Calculations on a Fe_{i} center in B-Nb2O5 [C2/c, no. 15] with DD-RSH-CAM yield a minimum Fe–O interatomic distance in charge state +6 of 1.91 Å, a minimum Fe–O interatomic distance in charge state +3 of 1.93 Å, a minimum Fe–O interatomic distance in charge state +2 of 1.97 Å, a minimum Fe–O interatomic distance in charge state +1 of 1.95 Å and a minimum Fe–O interatomic distance in charge state 0 of 1.95 Å.